Computed values

formula  symmetry  system  functional  density of states within about 0.4 eV of the Fermi level [states/eV per atom]
Ta₅B₂P  Fmmm  -  DFT (PBEsol)  0.218
Sr2Au4InSn3  C222  Pt substituting for Au (site 2 of 3), 1 in 12  mBEEF  0.405